First-principles data

- θ-aluminum oxide, O monovacancy (V$_{O}$), charge +1, spin 1/2, on the O site with 3 Al at a mean 1.83 Å, about Cs symmetry, nucleus: Al with 5 O at 1.84 to 1.97 Å, 3.43 Å from the atom with the most spin, mean of 2 alike: DFT-HSE06 (remark: this charge is never the stable one; the isotropic part lacks core polarization) isotropic component of the aluminum-27 hyperfine interaction 42.5 MHz, ²⁷Al anisotropic hyperfine constant b (A∥ = a + 2b) 5.89 MHz
- w-aluminum nitride, C-H pair (C$_{N}$–H$_{i}$), charge +1, spin 1/2, about Cs symmetry, nucleus: Al with 3 N at 1.83 to 1.88 Å, 1 H at 1.97 Å and 1 C at 2.03 Å, 2.03 Å from the atom with the most spin, mean of 2 alike: DD-PBE0 on HSE06 geometries (remark: the isotropic part lacks core polarization) isotropic component of the aluminum-27 hyperfine interaction -16.9 MHz, ²⁷Al anisotropic hyperfine constant b (A∥ = a + 2b) 3.55 MHz